Relaxed structures from a DFT study of MoO2Cl2 adsorbed on bare tetragonal SrTiO3(001), SrO-ended

They can include metastable forms and reference structures, such as a clean host or a free molecule. Learned potentials proposed many of the starting structures, and made any amorphous part.

A slab (Cl2MoO58Sr24Ti16), relaxed in r2SCAN+rVV10 with the first 40 atoms held:
101
Lattice="11.0046 0 0 0 11.0046 0 0 0 29" pbc="T T F"
O 5.495 0.001 5
O 10.998 0.001 5
O 2.754 2.752 5
O 8.257 2.752 5
O 5.495 5.503 5
O 10.998 5.503 5
O 2.754 8.255 5
O 8.257 8.255 5
Sr 2.751 0.003 5.193
Sr 8.253 0.003 5.193
Sr 5.499 2.754 5.193
Sr 11.001 2.754 5.193
Sr 2.751 5.505 5.193
Sr 8.253 5.505 5.193
Sr 5.499 8.256 5.193
Sr 11.001 8.256 5.193
Ti 5.501 0.002 6.918
Ti 11.003 0.002 6.918
Ti 2.749 2.753 6.918
Ti 8.252 2.753 6.918
Ti 5.501 5.505 6.918
Ti 11.003 5.505 6.918
Ti 2.749 8.256 6.918
Ti 8.252 8.256 6.918
O 4.061 1.313 6.957
O 9.564 1.313 6.957
O 1.31 1.441 6.95
O 6.812 1.441 6.95
O 4.188 4.064 6.958
O 9.69 4.064 6.958
O 1.437 4.192 6.951
O 6.939 4.192 6.951
O 4.061 6.816 6.957
O 9.564 6.816 6.957
O 1.31 6.943 6.95
O 6.812 6.943 6.95
O 4.188 9.567 6.958
O 9.69 9.567 6.958
O 1.437 9.694 6.951
O 6.939 9.694 6.951
Sr 8.256 0.01 8.929
Sr 2.754 0.071 8.932
O 2.737 2.749 8.908
Sr 5.508 2.753 8.929
O 8.247 2.751 8.888
Sr 10.998 2.762 8.932
Sr 2.742 5.435 8.933
O 0.051 5.549 8.925
Sr 8.254 5.499 8.932
O 5.469 5.55 8.918
Sr 5.568 8.248 8.932
O 8.247 8.248 8.908
Sr 10.933 8.259 8.933
O 0.045 10.965 8.919
O 5.464 10.968 8.915
O 2.732 8.243 8.973
O 6.943 1.312 10.834
O 9.695 1.447 10.827
O 6.814 4.062 10.831
O 9.561 4.195 10.829
Ti 2.749 8.254 10.781
Ti 0.001 0.003 10.948
Ti 5.504 0.001 10.94
O 1.442 1.31 10.887
O 4.187 1.438 10.865
Ti 2.751 2.752 10.919
Ti 8.257 2.757 10.886
O 1.314 4.065 10.887
O 4.06 4.19 10.856
Ti 5.501 5.502 10.947
O 6.941 6.816 10.887
O 9.696 6.95 10.881
Ti 8.252 8.257 10.919
O 6.809 9.562 10.868
O 9.56 9.695 10.862
Ti 0.004 5.511 10.97
O 4.168 6.974 11.029
O 1.331 9.533 11.037
O 4.029 9.671 11.012
O 1.474 6.838 11.073
Sr 8.249 0.04 12.668
Sr 5.54 2.745 12.667
Sr 10.965 2.749 12.674
Sr 8.248 5.465 12.674
Sr 2.769 0.13 12.755
O 5.57 0.067 12.807
O 10.906 0.07 12.813
O 2.772 2.754 12.819
O 8.254 2.751 12.796
Sr 2.786 5.351 12.763
O 5.559 5.402 12.812
O 10.901 5.412 12.828
Sr 5.631 8.271 12.754
O 8.254 8.271 12.819
Sr 10.85 8.289 12.765
O 2.817 8.316 13.196
Mo 2.57 8.068 14.939
O 2.75 6.358 15.128
O 0.86 8.245 15.13
Cl 4.957 8.207 15.658
Cl 2.708 10.456 15.656

A slab (Cl2MoO58Sr24Ti16), relaxed in r2SCAN+rVV10 with the first 40 atoms held:
101
Lattice="11.0046 0 0 0 11.0046 0 0 0 29" pbc="T T F"
O 5.495 0.001 5
O 10.998 0.001 5
O 2.754 2.752 5
O 8.257 2.752 5
O 5.495 5.503 5
O 10.998 5.503 5
O 2.754 8.255 5
O 8.257 8.255 5
Sr 2.751 0.003 5.193
Sr 8.253 0.003 5.193
Sr 5.499 2.754 5.193
Sr 11.001 2.754 5.193
Sr 2.751 5.505 5.193
Sr 8.253 5.505 5.193
Sr 5.499 8.256 5.193
Sr 11.001 8.256 5.193
Ti 5.501 0.002 6.918
Ti 11.003 0.002 6.918
Ti 2.749 2.753 6.918
Ti 8.252 2.753 6.918
Ti 5.501 5.505 6.918
Ti 11.003 5.505 6.918
Ti 2.749 8.256 6.918
Ti 8.252 8.256 6.918
O 4.061 1.313 6.957
O 9.564 1.313 6.957
O 1.31 1.441 6.95
O 6.812 1.441 6.95
O 4.188 4.064 6.958
O 9.69 4.064 6.958
O 1.437 4.192 6.951
O 6.939 4.192 6.951
O 4.061 6.816 6.957
O 9.564 6.816 6.957
O 1.31 6.943 6.95
O 6.812 6.943 6.95
O 4.188 9.567 6.958
O 9.69 9.567 6.958
O 1.437 9.694 6.951
O 6.939 9.694 6.951
Sr 2.754 0.01 8.928
Sr 8.255 0.071 8.933
O 8.241 2.749 8.906
Sr 0.007 2.753 8.929
O 2.745 2.752 8.887
Sr 5.495 2.762 8.931
Sr 8.245 5.435 8.933
Sr 2.752 5.498 8.931
O 5.553 5.549 8.924
O 10.97 5.551 8.917
Sr 0.067 8.249 8.932
O 2.744 8.248 8.907
Sr 5.43 8.258 8.933
O 5.547 10.965 8.918
O 10.965 10.968 8.914
O 8.236 8.242 8.972
O 1.44 1.313 10.831
O 4.191 1.445 10.825
O 1.313 4.064 10.829
O 4.061 4.193 10.827
Ti 8.251 8.254 10.779
Ti 0.002 0.001 10.939
Ti 5.503 0.004 10.946
O 6.943 1.312 10.885
O 9.688 1.437 10.863
Ti 2.754 2.757 10.885
Ti 8.254 2.753 10.917
O 6.818 4.067 10.883
O 9.564 4.189 10.855
Ti 11.003 5.503 10.946
O 1.437 6.818 10.885
O 4.192 6.948 10.879
Ti 2.75 8.257 10.918
O 1.308 9.563 10.867
O 4.06 9.693 10.86
Ti 5.506 5.511 10.967
O 9.668 6.972 11.03
O 6.835 9.536 11.033
O 9.533 9.669 11.013
O 6.974 6.841 11.07
Sr 2.747 0.04 12.668
Sr 0.038 2.745 12.667
Sr 5.463 2.749 12.674
Sr 2.746 5.465 12.674
O 0.07 0.07 12.806
O 5.404 0.07 12.811
Sr 8.271 0.131 12.754
O 2.752 2.752 12.795
O 8.273 2.755 12.817
O 0.059 5.405 12.811
O 5.402 5.413 12.826
Sr 8.286 5.352 12.762
Sr 0.128 8.268 12.754
O 2.751 8.272 12.818
Sr 5.349 8.29 12.763
O 8.313 8.316 13.196
Mo 8.066 8.067 14.939
O 8.256 6.359 15.129
O 6.356 8.237 15.129
Cl 10.453 8.222 15.656
Cl 8.191 10.457 15.653
